DFT results

* α-cristobalite SiO$_2$(101) at a surface fluorine density of 4.9 nm⁻², ligand transfer F* + Ga(CH3)3 → CH3* + GaF(CH3)2, which hands CH3 to a top Si atom (originally bonded to 3 O and 1 F), cell area 1.63 nm²: r2SCAN+rVV10 zero-point correction to the activation barrier (from the adsorbed state) 0.02 eV, zero-point correction to the transition-state energy (relative to the separated reactants) 0.06 eV, zero-point correction to the adsorption energy before reaction 0.04 eV, zero-point correction to the reaction energy (from the separated reactants to the separated products) 0.03 eV